{"compound": "Li2PtBr6", "space_group": "P-31m", "method": "r²SCAN+D3(BJ)", "electron band mass [m_0]": 1.88}